{"compound": "4-atom Zn cluster on α-cristobalite SiO2(101) at 4.9 F nm⁻²", "system": "lowest form found, unreacted with the surface", "method": "PBEsol", "remark": "the same calculation in r2SCAN+rVV10 missed its lab check", "binding energy per atom relative to isolated adatoms (positive = bound) [eV]": 0.37, "binding energy of one atom to the rest of the adsorbed cluster, relative to an isolated adatom (positive if bound) [eV]": 0.96, "energy per metal atom referenced to the bulk phase of the metal [eV]": 1.18, "energy released per atom on forming the adsorbed cluster from free gas-phase atoms (positive if exothermic) [eV]": 0.40, "E_2 + E_2 − EN (adsorbed clusters, N the total number of atoms) [eV]": 1.25}
{"compound": "Sn_5 adsorbed on a 2D h-BN monolayer", "system": "lowest form found, unreacted with the surface", "method": "PBEsol", "remark": "the same calculation in r2SCAN+rVV10 missed its lab check", "binding energy per atom relative to isolated adatoms (positive = bound) [eV]": 2.25, "binding energy of one atom to the rest of the adsorbed cluster, relative to an isolated adatom (positive if bound) [eV]": 2.93, "E_3 + E_2 − EN (adsorbed clusters, N the total number of atoms) [eV]": 4.41}
{"compound": "supported 4-atom Ru cluster on hydroxylated m-HfO2(-111) bearing 2.3 terminal and 2.3 bridging OH groups per square nanometre", "system": "lowest form found, unreacted with the surface", "method": "rev-vdW-DF2", "remark": "the same calculation in r2SCAN+rVV10 missed its lab check; the intact adatom is only metastable; rests on an intact structure that is metastable against reacting with the surface", "binding energy per atom relative to isolated adatoms (positive = bound) [eV]": 1.38, "binding energy of one atom to the rest of the adsorbed cluster, relative to an isolated adatom (positive if bound) [eV]": 2.76}
{"compound": "6-atom indium cluster supported on monolayer SnS2 in the 1T phase", "system": "lowest form found, unreacted with the surface", "method": "rev-vdW-DF2", "remark": "the same calculation in r2SCAN+rVV10 missed its lab check; a larger cell may hold a lower, longer shape; rests on an intact structure that is metastable against reacting with the surface", "binding energy per atom relative to isolated adatoms (positive = bound) [eV]": -0.19, "binding energy of one atom to the rest of the adsorbed cluster, relative to an isolated adatom (positive if bound) [eV]": 0.01, "energy released per atom on forming the adsorbed cluster from free gas-phase atoms (positive if exothermic) [eV]": 2.36}
{"compound": "3-atom Nb cluster on H-passivated Si(111) with one H per surface Si atom", "system": "lowest form found, including any reaction with the surface", "method": "r²SCAN+rVV10", "remark": "this method missed its lab check; it reacts with the surface, and a lower structure may well be missing", "binding energy per atom relative to isolated adatoms (positive = bound) [eV]": 1.38}
{"compound": "3-atom Bi nucleus on an Al(111) substrate", "system": "lowest form found, unreacted with the surface", "method": "PBEsol", "remark": "the same calculation in r2SCAN+rVV10 missed its lab check", "binding energy per atom relative to isolated adatoms (positive = bound) [eV]": -0.09, "binding energy of one atom to the rest of the adsorbed cluster, relative to an isolated adatom (positive if bound) [eV]": -0.13, "energy released per atom on forming the adsorbed cluster from free gas-phase atoms (positive if exothermic) [eV]": 3.15}
{"compound": "3-atom Sn cluster on TiN(111) terminated by a complete F layer at the positions of the next N layer", "system": "lowest form found, unreacted with the surface", "method": "RPBE", "remark": "the same calculation in r2SCAN+rVV10 missed its lab check; rests on an intact structure that is metastable against reacting with the surface; an idealized termination", "binding energy per atom relative to isolated adatoms (positive = bound) [eV]": 1.61, "binding energy of one atom to the rest of the adsorbed cluster, relative to an isolated adatom (positive if bound) [eV]": 2.62}
{"compound": "Ti_3 on bare Ge(100)-p(2×2) with tilted (buckled) dimers", "system": "lowest form found, including any reaction with the surface", "method": "rev-vdW-DF2", "remark": "the same calculation in r2SCAN+rVV10 missed its lab check; an atom lies within the surface; includes the cost of raising sunken adatoms to the surface; it reacts with the surface, and a lower structure may well be missing", "binding energy per atom relative to isolated adatoms (positive = bound) [eV]": -0.26}
{"compound": "Re3 cluster adsorbed on clean MgO(100)", "system": "lowest form found, unreacted with the surface", "method": "PBEsol", "remark": "the same calculation in r2SCAN+rVV10 missed its lab check", "binding energy per atom relative to isolated adatoms (positive = bound) [eV]": 2.88, "binding energy of one atom to the rest of the adsorbed cluster, relative to an isolated adatom (positive if bound) [eV]": 4.28, "energy per metal atom referenced to the bulk phase of the metal [eV]": 4.67, "energy released per atom on forming the adsorbed cluster from free gas-phase atoms (positive if exothermic) [eV]": 4.12}
{"compound": "a 2-atom Re cluster on monolayer 1T-PtSe2", "system": "lowest form found, unreacted with the surface", "method": "r²SCAN+rVV10", "remark": "this method missed its lab check; rests on an intact structure that is metastable against reacting with the surface", "binding energy per atom relative to isolated adatoms (positive = bound) [eV]": 1.03, "binding energy of one atom to the rest of the adsorbed cluster, relative to an isolated adatom (positive if bound) [eV]": 2.05, "energy per metal atom referenced to the bulk phase of the metal [eV]": 4.74, "energy released per atom on forming the adsorbed cluster from free gas-phase atoms (positive if exothermic) [eV]": 3.22}
{"compound": "Mn5 cluster adsorbed on clean RuO2(110)", "system": "lowest form found, unreacted with the surface", "method": "PBEsol", "remark": "the same calculation in r2SCAN+rVV10 missed its lab check; rests on an intact structure that is metastable against reacting with the surface; the slab's magnetism may be an artefact", "binding energy per atom relative to isolated adatoms (positive = bound) [eV]": 0.17, "binding energy of one atom to the rest of the adsorbed cluster, relative to an isolated adatom (positive if bound) [eV]": 0.25, "energy released per atom on forming the adsorbed cluster from free gas-phase atoms (positive if exothermic) [eV]": 4.14, "E_3 + E_2 − EN (adsorbed clusters, N the total number of atoms) [eV]": 0.26}
{"compound": "4-atom Bi nucleus on an Ag(111) substrate", "system": "lowest form found, unreacted with the surface", "method": "r²SCAN+rVV10", "remark": "this method missed its lab check", "binding energy per atom relative to isolated adatoms (positive = bound) [eV]": 0.45, "binding energy of one atom to the rest of the adsorbed cluster, relative to an isolated adatom (positive if bound) [eV]": 0.52, "energy released per atom on forming the adsorbed cluster from free gas-phase atoms (positive if exothermic) [eV]": 2.89, "E_2 + E_2 − EN (adsorbed clusters, N the total number of atoms) [eV]": 0.95}